Q: What does r2SCAN give for a Zn atom (bonded to 3 O and 1 H; to 4 O without the defect; 2.18 Å from the defect) at an O vacancy holding one H (charge +1; as H on metal; the missing O was bonded to 3 In and 1 Zn; nearest metals In at 2.0 Å, In at 2.2 Å, Zn at 2.3 Å, In at 2.4 Å and Zn at 3.2 Å) in amorphous In-Ga-Zn oxide (In:Ga:Zn = 4:1:1) (remark: not checked against measurements; a learned potential made the glass; without the cell's charged background, about 0.2 eV higher per unit of positive charge; with the core hole its sign may differ)?
A: The initial-state Zn 1s core-level binding energy shift relative to the Zn average in the defect-free film is 0.38 eV and the initial-state zinc 1s core-electron binding energy minus that of the same atom without the defect is 0.77 eV.

Q: What does r2SCAN molecular dynamics give for one impact of a neutral 5 eV H atom on rearranged form of amorphous SiO2 with F (incidence: normal, impact parameters: 0.56 Å (F, 1.4 Å deep) and 0.92 Å (Si, 2.3 Å deep), slab temperature: 0 K, depth origin: topmost host atom, positive downward) (remark: one trajectory, not a mean; a learned potential made the glass)?
A: The instantaneous penetration depth of the projectile at 13 fs is 0.83 Å, the instantaneous penetration depth of the projectile at 15.3 fs is 0.72 Å, the instantaneous penetration depth of the projectile at 22 fs is 0.37 Å, the instantaneous penetration depth of the projectile at 29.2 fs is -0.09 Å, the instantaneous penetration depth of the projectile at 37.5 fs is -0.97 Å and the instantaneous penetration depth of the projectile at 46.2 fs is -2.36 Å.

Task: estimate the RPBE//rev-vdW-DF2 result for the elementary step H$_2$O* + I* → HI* + OH* on Ni(111).
Answer: reaction barrier referenced to the separately adsorbed reactants 1.95 eV

Task: estimate the PBEsol (partly with r2SCAN force constants) + T-matrix and Boltzmann transport result for Ge-site Fe in zinc-blende Ge$_{0.5}$Si$_{0.5}$ (ordered approximant, q = -1 defect with 1 unpaired e⁻, 1E20 defects/cc, free-carrier scattering not included) (remark: the same calculation in r2SCAN missed its lab check on dopants that give free carriers; leaves out scattering by the defect's spin or reorientation; rough, as its electronic state depends on the k-points; the real, disordered material conducts heat much less well).
Answer: average phonon-defect scattering rate at 0.5 THz 0.44 ns⁻¹, average phonon-defect scattering rate at 1 THz 18 ns⁻¹, average phonon-defect scattering rate at 1.5 THz 370 ns⁻¹, average phonon-defect scattering rate at 2 THz 57 ns⁻¹, average phonon-defect scattering rate at 3 THz 63 ns⁻¹ and average phonon-defect scattering rate at 4 THz 61 ns⁻¹

Q: What does r2SCAN+rVV10 give for the reaction Si-O + HCl → Si-Cl + H-O of one molecule with one Si-O bond in organosilicate glass (SiCOH) with one methyl group to three Si (modelled as Si30C10O55H30) (at one 1.62 Å bond picked as typical, with the attacked Si bonded to 4 O, and the leaving O to 2 Si at an angle of 137° to the bond, before the molecule comes) (remark: the glass is a bond-switching model)?
A: The Bader charge on Si at the site of attack is 3.27 e and the Bader charge on the leaving O atom is -1.63 e.

Q: What does r2SCAN+rVV10//rev-vdW-DF2 give for PH3 adsorbed on Co/Si-terminated CoSi2(110) (remark: the same calculation in rev-vdW-DF2 missed its lab check)?
A: The E$_{ads}$ (negative if bound) is -1.53 eV.

Q: What does harmonic transition-state theory on r2SCAN+rVV10//rev-vdW-DF2 give for the reaction RhCl* + H* → Rh* + HCl* on Si-terminated MnP-type RhSi(011) (axes b < a < c) (remark: the same calculation in rev-vdW-DF2 missed its lab check on barriers)?
A: The lg(k$_f$/s⁻¹) at 200 °C, site-normalised, unit coverages is -2.9, the lg(k$_f$/s⁻¹) at 300 °C, site-normalised, unit coverages is 0.0, the lg(k$_f$/s⁻¹) at 400 °C, site-normalised, unit coverages is 2.1 and the common logarithm of the rate constant of the back reaction in s⁻¹ per site, at 300 °C and unit coverages is 12.2.

Task: estimate the r2SCAN+rVV10 result for a 4-atom Al cluster on monolayer MoS2 (unreacted with the surface) (remark: this method missed its lab check).
Answer: energy of the heaped or upright form less the flat-lying form 0.62 eV

Task: estimate the transition-state theory on r2SCAN+rVV10 result for the reaction Ru(chd)(CO)3 → C9H7O3Ru* + H* (by C-H scission, on the surface's metal atoms; Ru(chd)(CO)3 = tricarbonyl(1,3-cyclohexadiene)ruthenium) at a full inhibitor layer of acetylacetone (enol) (bound by Hacac → C5H7O2* + ½ H2; 3.4 per nm²), less one molecule per cell, on bare TiN(100) (1.78 nm² cell, gas at 10 Pa) (remark: not checked against measurements; from a constrained structure, not a true saddle; its electronic state is in doubt; the final products' energy is unknown; with estimated vibrations).
Answer: log10(net TOF / s⁻¹) at 150 °C, without competing reactions -18.3, log10(net TOF / s⁻¹) at 250 °C, without competing reactions -15.2 and log10(net TOF / s⁻¹) at 350 °C, without competing reactions -13.0

Q: What does PBEsol ΔSCF on r2SCAN+rVV10 geometries give for an N atom (bonded to 2 H and N, and to Hf of the surface; donating an H bond to O) of intact adsorbed N2H4 on bare monoclinic HfO2(-111) (coverage 0.76 per nm²) (remark: not checked against measurements)?
A: The N 1s core-level shift (CLS) from the line of N with bonds to 2 H and to N in gas-phase N$_2$H$_4$ is 0.50 eV.

Task: estimate the HSE06 result for Mg-site Na in B1 MgO (most favourable atomic arrangement for each defect charge) (remark: the supercell may bias an open shell's anisotropy; not checked against measurements).
Answer: Fermi level above E$_V$ at which the stable charge state changes between 0 and -1, for a hydrostatic volume change of -1.5% 0.274 eV, Fermi level above E$_V$ at which the stable charge state changes between 0 and -1, for a hydrostatic volume change of +1.5% 0.280 eV, (0/-1) transition level above the valence band maximum under -2% biaxial (001) in-plane strain, for the lowest-energy orientation 0.215 eV, (0/-1) transition level above the valence band maximum under +2% biaxial (001) in-plane strain, for the lowest-energy orientation 0.264 eV, Fermi level above E$_V$ at which the stable charge state changes between 0 and -1, for the lowest-energy defect orientation at -1% strain under uniaxial stress along [110] 0.270 eV and Fermi level above E$_V$ at which the stable charge state changes between 0 and -1, for the lowest-energy defect orientation at +1% strain under uniaxial stress along [110] 0.256 eV

Task: estimate the r2SCAN + Boltzmann transport with a constant relaxation time result for CrB-type YSi (Cmcm) (r2SCAN structure, axes c < a < b) (remark: this method missed its lab check on Hall coefficients for a constant mean free path; so anisotropic that a polycrystal's value can lie far from the mean).
Answer: ordinary Hall coefficient R$_0$ at 295 K in a weak field parallel to a (negative for electron-like carriers) 0.932 ×10⁻¹⁰ m³/C, 295 K ordinary Hall coeff. (low field, B along b, − for electrons, + for holes) 7.24 ×10⁻¹⁰ m³/C, ordinary weak-field Hall coefficient at 295 K with the field along the c axis (negative for electron-like carriers) 5.15 ×10⁻¹⁰ m³/C and orientationally averaged weak-field ordinary Hall coefficient at 295 K 4.44 ×10⁻¹⁰ m³/C

Task: estimate the r2SCAN + transition-state theory result for an O vacancy holding one H in amorphous Ga-Zn oxide (Ga:Zn = 1:2) (site-averaged) (remark: a learned potential made the glass; not checked against measurements).
Answer: log10 rate constant (s⁻¹) at 100 °C for M–H → M′–H transfer over the lowest barrier, q = +1 -10.3, log10 rate constant (s⁻¹) at 250 °C for M–H → M′–H transfer over the lowest barrier, q = +1 -3.5 and log10 rate constant (s⁻¹) at 400 °C for M–H → M′–H transfer over the lowest barrier, q = +1 0.3

Q: What does a collision-limit estimate on ωB97M(2)//PBE0-D3(BJ) give for the gas-phase reaction SnMe(NMe2)3 → Sn(NMe2)3 + Me (remark: not checked against measurements)?
A: The upper-bound log10 k(p→∞) at 200 °C, with k in s⁻¹ is -11.6, the upper-bound log10 k(p→∞) at 300 °C, with k in s⁻¹ is -6.4 and the upper-bound log10 k(p→∞) at 400 °C, with k in s⁻¹ is -2.8.

Task: estimate the HSE06-D3(BJ)//r2SCAN+rVV10 result for the reaction [C4H7O2]* + HfCp(NMe2)3 → NMe2* + [C4H7O2]Hf(C5H5)(NMe2)2 (HfCp(NMe2)3 = (cyclopentadienyl)tris(dimethylamido)hafnium) at a full inhibitor layer of butanoic acid (bound by nPrCOOH + NH2* → C4H7O2* + NH3; 4.3 per nm²) on a-Si$_3$N$_4$ with an areal density of 4.3 per nm² for NH$_2$ and 4.3 per nm² for NH (supercell area of 1.16 nm²) (remark: not checked against measurements; from a constrained structure, not a true saddle; its edge-sharing tetrahedra may be unusually reactive; one patch of a glass that a learned potential made; the slab has a lower form).
Answer: E$_{TS}$ − E(separated reactants) 6.20 eV and activation barrier relative to the adsorbed state 7.06 eV

Q: What does r2SCAN give for As substituting for Si at the Σ5 (210)[001] symmetric tilt grain boundary in diamond-cubic Si (substituting on the most compressed Si site, charge 0, one solute atom per 0.99 nm²) (remark: not checked against measurements; a carrier is delocalized, so it depends on the cell's size)?
A: The E$_{seg}$ relative to a substitutional site in bulk Si (negative if bound) is -0.07 eV.

Task: estimate the HISS + one-dimensional multiphonon theory with HSE06 coupling result for a defect pair of a C monovacancy and a C monovacancy in 4H-CSi (No. 186) (kk configuration on C sites, total magnetic moment 1 μ_B for q = -1 and 0 μ_B for q = -2) (remark: such values missed their lab check badly, and real capture can be far faster).
Answer: σ$_n$ (direct multiphonon, 300 K, q = -1) 1.2e-16 cm²

Q: What does ωB97M-V//ωB97X-D3(BJ) give for gaseous CoI(CO)3 (name: tricarbonyliodocobalt)?
A: The proportion of Co 3d character in the extra electron's orbital in the optimised anion structure is 65 %, the proportion of C 2p character in the extra electron's orbital in the optimised anion structure is 12 %, the proportion of I 5p character in the extra electron's orbital in the optimised anion structure is 9 %, the proportion of O 2p character in the extra electron's orbital in the optimised anion structure is 6 %, the proportion of C 2s character in the extra electron's orbital in the optimised anion structure is 4 % and the √⟨r²⟩ of the excess-electron orbital at the anion's equilibrium structure is 1.6 Å.

Q: What does r2SCAN+rVV10 + harmonic transition-state theory on rescaled r2SCAN geometries and vibrations give for N migration by the interstitial mechanism in NiSi (Pnma) (in the fastest direction, along [100], under 1 bar of N2, as if the solution stayed dilute and no compound formed) (remark: not checked against measurements; one hop wasn't confirmed by a DFT saddle, so a barrier may be higher; reaching this path from the most stable site may cost more)?
A: The base-10 logarithm of the permeability in atoms per meter per second at 100 °C is -18.5, the base-10 logarithm of the permeability in atoms per meter per second at 400 °C is -2.6 and the base-10 logarithm of the permeability in atoms per meter per second at 800 °C is 4.9.

Task: estimate the r2SCAN-D4/SMD//B3LYP-D4 with no outer waters result for the reaction [Ni(H$_2$O)$_6$]²⁺ + C$_2$H$_3$N$_3$ ⇌ [Ni(C$_2$H$_3$N$_3$)(H$_2$O)$_5$]²⁺ + H$_2$O in aqueous solution (ligand, in any protonation state: 1,2,4-triazole) (remark: the same calculation in ωB97M-V/SMD missed its lab check; the method's mean absolute error on like measurements is 8.8 log units).
Answer: log K for binding at 25 °C 2.0

Q: What does transition-state theory on ωB97M-V//r2SCAN+rVV10 give for the reaction PH3(g) + CH3* → PH2* + CH4(g) (exchange with a surface group; the molecule's H atom bonds to the surface group's C atom, and the rest of the molecule stays on the surface) at a surface Ga atom at the trench's edge on otherwise clean (001) surface of GaAs in the β2(2×4) structure (with an H-terminated As neighbour, 2.55 nm² supercell) (remark: not checked against measurements)?
A: The log10 of the rate in s⁻¹ per unoccupied site for gas-phase reactant at 1 Torr crossing the barrier at 400 °C is -5.9, the log10 of the rate in s⁻¹ per unoccupied site for gas-phase reactant at 1 Torr crossing the barrier at 550 °C is -4.4, the log10 of the rate in s⁻¹ per unoccupied site for gas-phase reactant at 1 Torr crossing the barrier at 700 °C is -3.3, the log10 of the surface reaction rate constant in s⁻¹, starting from the adsorbed state, at 400 °C is -1.0, the log10 of the surface reaction rate constant in s⁻¹, starting from the adsorbed state, at 550 °C is 1.4 and the log10 of the surface reaction rate constant in s⁻¹, starting from the adsorbed state, at 700 °C is 3.0.

Q: What does scalar-relativistic LDA give for an isolated pair of neutral Se and Cd atoms (lowest electronic state found, relative to the separate atoms) (remark: not checked against measurements)?
A: The two-body interaction energy at 0.7 Å separation is 783.7 eV, the two-body interaction energy at 0.8 Å separation is 481.2 eV, the two-body interaction energy at 0.9 Å separation is 293.4 eV, the two-body interaction energy at 1 Å separation is 178.7 eV, the two-body interaction energy at 1.1 Å separation is 110.3 eV and the two-body interaction energy at 1.2 Å separation is 69.01 eV.

Q: What does ωB97M-V//ωB97X-D3(BJ) give for the gas-phase ion-pair formation e⁻ + GeMe3(CH2tBu) → GeMe3⁻ + CH2tBu⁺ (rearranged) + e⁻ (remark: not checked against measurements)?
A: The thermochemical threshold at 0 K is 8.47 eV.

Q: What does transition-state theory on CCSD(T)//PBE0-D3(BJ) give for the gas-phase reaction Si2Cl6 + HF → Si(SiCl3)FCl2 + HCl (remark: not checked against measurements; the barrier from the reactants' complex may be much higher)?
A: The log10 of the pseudo-first-order rate coefficient (s⁻¹) at 200 °C under 100 Pa of the co-reactant is -9.3, the log10 of the pseudo-first-order rate coefficient (s⁻¹) at 300 °C under 100 Pa of the co-reactant is -7.1 and the log10 of the pseudo-first-order rate coefficient (s⁻¹) at 400 °C under 100 Pa of the co-reactant is -5.5.

Task: estimate the HSE06 result for Y+Ta co-substituted Hf$_{0.5}$Zr$_{0.5}$O$_2$ with the tetragonal P42/nmc structure (cation-site fractions: 3.12% Y, 3.12% Ta) (0 GPa, Hf$_{15}$Zr$_{15}$YTaO$_{64}$ quasirandom supercell, single configuration) (remark: not checked against measurements).
Answer: calculated bandgap energy (counting any defect levels) 5.66 eV

Q: What does RPBE//rev-vdW-DF2 give for PF3 adsorbed on Al/Co-terminated CoAl(110) (remark: the same calculation in rev-vdW-DF2 missed its lab check)?
A: The E$_{ads}$ (negative if bound) is -1.34 eV and the formation energy relative to HF(g), PH$_3$(g) and H$_2$(g) is -2.36 eV.

Q: What does transition-state theory on rev-vdW-DF2//r2SCAN+rVV10 (no better than guessing on published processes) give for the initial uptake of tricarbonyl(1,3-cyclohexadiene)ruthenium with no inhibitor on clean Ru(0001) compared with amorphous Al$_2$O$_3$ with an OH density of 7.2 nm⁻² (precursor pressure of 10 Pa) (remark: this method missed its lab check on sticking probabilities; first steps on ideal surfaces, not a film's selectivity; one patch of a glass that a learned potential made; the slab has a lower form; this approach missed its lab check on selectivity; uptake on Ru(0001) may be too high)?
A: The log10 of the uptake rate ratio of Ru(0001) to Al$_2$O$_3$ at 150 °C is 14.3, the log10 of the uptake rate ratio of Ru(0001) to Al$_2$O$_3$ at 250 °C is 12.5 and the log10 of the uptake rate ratio of Ru(0001) to Al$_2$O$_3$ at 350 °C is 11.3.

Task: estimate the r2SCAN+rVV10 result for wurtzite AlN with B on 16.7% of the cation sites ((0001) film at +3% biaxial strain, one quasi-random Al40B8N48 cell, lowest unconstrained path found for polarization reversal in 48 formula units).
Answer: V$_{TS}$ per cation 20.11 Å3, c/a ratio at the transition state 1.545 and calculated bandgap energy (at the transition state) 4.04 eV

Task: estimate the B2GP-PLYP-D3(BJ)//ωB97X-D3(BJ) result for the gas-phase dissociative ionization e⁻ + ZnMe2(NMe3) → ZnMe(NMe3) + CH3⁺ + 2 e⁻ (remark: not checked against measurements).
Answer: thermochemical threshold at 0 K 12.87 eV

Task: estimate the LAK result for Ni$_4$Sc$_3$Si$_4$ (No. 71) (crystal structure from r²SCAN, cell edges a, b, c in order of increasing length).
Answer: ρλ along the a axis at constant λ 16.9 ×10⁻¹⁶ Ω m², ρ₀λ product along b (constant mean free path approximation) 35.1 ×10⁻¹⁶ Ω m², ρλ along the c axis at constant λ 23.3 ×10⁻¹⁶ Ω m² and ρλ (constant λ, from direction-averaged σ) 23.0 ×10⁻¹⁶ Ω m²

Q: What does HISS give for interstitial O in amorphous In-Ga oxide (In:Ga = 1:2) (at a site where it rests at charge 0 as a peroxide ion, with O bonded to Ga at 1.95 Å, In at 2.18 Å, and O bonded to In at 2.14 Å, In at 2.15 Å) (remark: a learned potential made the glass; not checked against measurements, and a related check on crystals missed; a single hole may be bound too weakly; one site in one model; includes a lasting rearrangement of the glass)?
A: The transition level ε(0/−) measured down from the CBM is 0.65 eV, the transition level ε(−/2−) measured down from the CBM is 2.03 eV, the transition level ε(0/−) measured from the VBM is 3.35 eV and the transition level ε(−/2−) measured from the VBM is 1.98 eV.

Task: estimate the B2GP-PLYP-D3(BJ)//ωB97X-D3(BJ) result for HOF → OH + F (gas phase) (remark: not checked against measurements).
Answer: bond dissociation energy D_0 1.85 eV